Q: What does RPBE//r2SCAN+rVV10 give for the reaction O-Sb(OEt)2* + H → O-Sb(OEt)* + EtOH (ligand's removal by a hydrogen atom; following O-H* + Sb(OEt)3 → O-Sb(OEt)2* + EtOH; the grafted Sb is bonded to one O of the surface) on hydroxylated α-cristobalite SiO2(101) with 4.9 single silanols per nm² (1.63 nm² surface cell) (remark: not checked against measurements)?
A: The adsorption energy before reaction (negative if bound) is 0.07 eV, the reaction energy (from the separated reactants to the separated products) is -1.47 eV, the reaction energy (from the separated reactants to the separated products, at the best site found) is -1.41 eV, the reaction energy (from the separated reactants to the adsorbed products, before desorption) is -1.65 eV and the desorption energy of the gaseous product is 0.19 eV.

Q: What does PBE0-D3(BJ)/SMD//B3LYP-D4 with no outer waters give for the aqueous conversion of [Zn(C4H13N3)(H2O)3]²⁺ (octahedral, singlet, ligand bound by 3 amine N) to [Zn(C4H13N3)(H2O)2]²⁺ (trigonal bipyramidal, singlet, ligand bound by 3 amine N) (balanced by liquid water; ligand, in any protonation state: diethylenetriamine) (remark: not checked against measurements)?
A: The standard Gibbs energy change at 25 °C is -13.9 kJ/mol.

Q: What does r²SCAN give for interstitial F (F_i) diffusion in vanadium carbide VC (Fm-3m) (at the energy minimum F displaces one C atom and sits on its lattice site) (remark: not checked against measurements; run without spin, though r2SCAN would give the crystal moments; the small cell strains the saddle, raising its energy; a lower path may have been missed)?
A: The migration barrier for diffusion in three dimensions (without zero-point energy) is 4.00 eV and the migration barrier for diffusion in three dimensions (with zero-point energy) is 4.01 eV.

Task: estimate the PBEsol ΔSCF on r2SCAN+rVV10 geometries result for a surface Al atom (bonded to 5 O; 2.4 Å below the adsorbate-free surface's top heavy atom) beside reacted acetylacetone (enol) (split into C5H7O2 (on Al) and H (on O)) on bare amorphous Al2O3 (coverage 0.90 per nm²) (remark: one small patch, and a learned potential made the glass; its calibration, in a metal, may not carry over; other products may be lower).
Answer: core-level Al 2p3/2 binding energy (from the vacuum level of the adsorbate-free surface, calibrated to one measured line) 79.81 eV

Q: What does HSE06 ΔSCF on r2SCAN+rVV10 geometries give for a surface Al atom (bonded to H and 3 N; 0.1 Å below the adsorbate-free surface's top heavy atom) beside intact adsorbed SiH2I2 on bare (10-10) face of AlN (surface coverage 1.08 nm⁻²) (remark: its lab check passed, but had no case like this; at best metastable, as a reacted form is lower)?
A: The core-level Al 2p3/2 binding-energy shift (relative to the substrate's own line) is 1.07 eV.

Q: What does HSE06 give for O-site F in amorphous Ga-Zn mixed oxide ([Ga]:[Zn] = 2:1) (O site originally coordinated by two Ga at 1.82 and 1.95 Å and one Zn at 1.98 Å) (remark: a learned potential made the glass; not checked against measurements; one site in one model; includes a lasting rearrangement of the glass)?
A: The transition level below conduction band (+1/-1) is -0.15 eV.

Task: estimate the r2SCAN with HSE06 band edges result for an interstitial Ni atom (Ni_i) in YAG (Al5Y3O12) (Ia-3d) (remark: a lower state may be missing; less sure for a partly filled d or f shell; an unsure finite-size correction; the carriers may be the host's own; a charge may not be stable; the host's gap may be too narrow).
Answer: transition level above valence band (+4/+3) 0.40 eV and transition level below conduction band (+4/+3) 5.85 eV

Q: What does harmonic transition-state theory on RPBE//rev-vdW-DF2 give for RuO(CH2CHCHCH2)* → RuO* + CH2CHCHCH2* on Ru(10-15)?
A: The log10 of the backward rate constant in s⁻¹ (300 °C, per site at unit coverages) is 5.3.

Task: estimate the PBEsol on HSE06 geometries result for a complex of a substitutional O atom and a substitutional Al atom (OC–AlC) in C (Fd-3m) (charge 0, spin 1/2, about Cs symmetry, nucleus: C with 3 C at 1.48 to 1.50 Å, with the most spin).
Answer: isotropic ¹³C hyperfine coupling a 102 MHz, axial ¹³C hyperfine coupling b (A∥ = a + 2b) 70.0 MHz and net spin on the atom (in its Voronoi cell) 0.594 electrons

Q: What does PBE0-D3(BJ)/SMD//B3LYP-D4 give for the breaking of the Si-N bond of the SiN_x model cluster Si(NH2)(OH)2-NHSiH3 by the H3PO4/H3O⁺ pair in water (associative mechanism, 3 additional explicit waters, preformed etchant complex at 1 mol/L) (remark: this method missed its lab check)?
A: The Gibbs energy of the reactant complex relative to the separated reactants (25 °C) is -35.9 kJ/mol, the Gibbs energy of the first transition state relative to the separated reactants (Si-O forms, 25 °C) is -11.2 kJ/mol, the Gibbs energy of the first intermediate relative to the separated reactants (adduct, 25 °C) is -38.7 kJ/mol, the Gibbs energy of the second transition state relative to the separated reactants (H transfer, 25 °C) is -25.3 kJ/mol, the Gibbs energy of the second intermediate relative to the separated reactants (adduct, 25 °C) is -52.9 kJ/mol and the Gibbs energy of the third transition state relative to the separated reactants (Si-N breaks, 25 °C) is -35.2 kJ/mol.

Q: What does HSE06-D3(BJ) on r2SCAN+rVV10 geometries give for AbC/CbA-stacked ZrSSe over SnSe2 (S, Zr and Se planes from the bottom up) (stacking listed bottom to top, anions in uppercase, layers strained to a common in-plane lattice constant) (remark: not checked against measurements; sensitive to the layer spacing, which this method didn't relax)?
A: The energy relative to AbC AcB stacking is 104.00 meV per unit cell.

Task: estimate the HISS result for a complex of substitutional P on the C site and substitutional Mg on the Si site (PC–MgSi) in 4H-SiC (on the quasi-cubic site of C and the quasi-cubic site of Si, net spin 2 μB at charge +1 and 1 μB at charge 0) (remark: the spin is unsure; such values missed their lab check).
Answer: vertical emission energy if radiative (electron capture at charge +1) 2.49 eV, vertical photoionization energy (electron release from charge 0) 3.44 eV, vertical emission energy if radiative (hole capture at charge 0) 0.24 eV and vertical photoionization energy (hole release from charge +1) 1.19 eV

Q: What does RPBE give for diffusion of the pair of substitutional S and a vacancy on Sc sites along the Σ5 (310)[001] symmetric tilt grain boundary in L12 Al3Sc (remark: not checked against measurements; a path might leave an antisite behind; a lower path may exist)?
A: The migration barrier (along [1-30]) is 3.28 eV.

Task: estimate the r2SCAN+rVV10//rev-vdW-DF2 result for the reaction CoCp2* → Co(Cp)* + (Cp)* on Co/Si-terminated CoSi(100) precovered with 1.9 (Cp) per nm² (1.56 nm² cell) (remark: the same calculation in rev-vdW-DF2 missed its lab check on clean surfaces' barriers; the energy of spin polarization is rev-vdW-DF2's; a lower path may have been missed; DFT didn't follow the whole path; the slab's lower magnetic state isn't used; may be off by tenths of an eV, from the treatment of spin).
Answer: activation barrier from the adsorbed reactant 1.80 eV

Q: What does PBEsol on HSE06 geometries give for substitutional Os on the Si site (OsSi) in β-Si3N4 (P6_3/m) (charge -1, spin 1/2, about Cs symmetry, nucleus: Os with 5 N at 1.89 to 2.46 Å, part of the defect and with the most spin) (remark: transition-metal guests' couplings missed their lab check; much of the isotropic part may be the PAW potential's error; the PAW potential made test molecules' isotropic parts too large; the orbital term is left out, and may be large; the isotropic part lacks core polarization)?
A: The isotropic ¹⁸⁹Os hyperfine coupling a is -59.5 MHz.

Task: estimate the r2SCAN+rVV10 result for the band of the torsion of OH bonded to Hf (one mode per cell) at the reacting site before the step O-H* + HfCl4 → O-HfCl3* + HCl on amorphous HfO2 with 6.7 OH per nm² (1.2 nm² cell) (remark: such values missed their lab check in r2SCAN+rVV10; one small patch, and a learned potential made the glass).
Answer: harmonic wavenumber 676 cm-1 and harmonic wavenumber with D in place of H 472 cm-1

Task: estimate the HSE06 result for interstitial O near the HfO2/GaN(0001) interface (3.5 Å deep in amorphous HfO2, from the Ga-face GaN(0001) interface (no. 1), bonded to 3 Hf and 1 O (charge 0) or to 4 Hf (charge -2)) (remark: one site in one model; a metastable level; includes a wider rearrangement of the stack; not converged with the cell's size; this method missed its lab check; includes rebonding).
Answer: mass-weighted displacement ΔQ between the charge states (0/-1) 5.6 amu^½ Å

Task: estimate the r2SCAN molecular dynamics result for the recoil ejection of W from the surface of initially clean W(110) surface with O at a coverage of 10.6 × 10¹⁴ cm⁻² (W kicked along the outward surface normal, bonded to the surface by 10 W-W and 3 W-O bonds, 1.16 Å beneath the topmost atom, 0.85 nm² supercell, T = 0 K) (remark: not checked against measurements; the free atom's calculated spin isn't the real one's).
Answer: outward kinetic energy left to the W once it has escaped (estimated after a recoil of 17.97 eV) 1.49 eV

Task: estimate the rev-vdW-DF2 result for the reaction Ti(CH3)Cl3* + SiH3* → Ti(CH3)Cl2* + SiH3Cl* on Si/Ti-terminated C54-TiSi2(131) (axes a < b < c) (remark: the barrier may be too low, as DFT didn't follow the whole path).
Answer: Ti-Cl distance in the transition state (breaking bond) 3.26 Å, Cl-Si distance in the transition state (forming bond) 2.20 Å, magnitude of the transition state's imaginary frequency (rigid slab) 61 cm-1, net Bader charge on the adsorbate in the transition state -0.73 e and zero-point correction to the forward barrier 0.00 eV

Task: estimate the PBEsol on HSE06 geometries result for a complex of an interstitial O atom and a substitutional N atom (O_i–N_Ge) in diamond-cubic Ge (at the measured lattice, charge 0, spin 1/2, about C1 symmetry, nucleus: Ge with 3 Ge at 2.45 Å, with the most spin) (remark: the isotropic part lacks core polarization).
Answer: isotropic ⁷³Ge hyperfine coupling a -128 MHz and axial ⁷³Ge hyperfine coupling b (A∥ = a + 2b) -15.5 MHz

Task: estimate the LAK on r2SCAN geometries result for a Ga atom (bonded to 5 O at 1.83 to 2.03 Å) in amorphous oxide of Ga and Zn in the atomic ratio 5:1 (pristine, quenched model 5) (remark: such values missed their lab check; a learned potential made the glass).
Answer: quadrupole coupling C_Q of ⁷¹Ga 18.0 MHz

Q: What does RPBE on rescaled PBEsol geometries give for adsorbed atomic N on the (110) surface of NiAl (Pm-3m) (unreconstructed, with the step along [1-11], on the vicinal (5 4 -1) surface with terraces 10.5 Å wide, one N per 9.9 Å of step, with N in the terrace's middle, bonded to 2 Al of the terrace and 2 Ni of the terrace) (remark: not checked against measurements)?
A: The energy relative to its best terrace site is 0.04 eV.

Task: estimate the harmonic transition-state theory on RPBE//rev-vdW-DF2 result for the reaction H2* → 2 H* on Al-terminated γ-TiAl(110) precovered with 13.9 N per nm² (surface cell area 1.37 nm²) (remark: the surface itself rearranges; the layer rearranges into a lower form than its reference; an adsorbed state may be short-lived; the layer has a lower arrangement that the search missed; counts from the reactant's rearranged layer; the top may be too high, as its layer is in a higher form than the reactant's; may include a further rebuilding of the surface; a lower path may have been missed).
Answer: log10 of the forward rate constant in s⁻¹ (200 °C) 11.6, log10 of the forward rate constant in s⁻¹ (300 °C) 11.7 and log10 of the forward rate constant in s⁻¹ (400 °C) 11.8

Q: What does r²SCAN give for BP (F-43m) with S on 3.12% of the P sites (1.3×10²¹ cm⁻³) (periodic array of neutral dopants, at the undoped r2SCAN lattice, no spin-orbit coupling) (remark: not checked against measurements)?
A: The Fermi level above the conduction band edge (undoped host with as many electrons in rigid bands) is 0.304 eV and the density of states at the Fermi level (undoped host with as many electrons in rigid bands) is 6.9e+21 per eV per cm³.